DD-PBE0 on HSE06 geometries run on wurtzite GaN [P63mc], Mg on Ga's site, charge 0, spin 1/2, about C1 symmetry, nucleus: Ga with 4 N at 1.90 to 1.96 Å, 1.9 Å from the atom with the most spin, mean of 2 alike (remark: may not be the lowest state of this charge; the cell is far too small for this state; the isotropic part lacks core polarization) finished: ⁶⁹Ga isotropic hyperfine coupling = -27.3 MHz, ⁶⁹Ga anisotropic hyperfine parameter b (A∥ = a + 2b) = -0.73 MHz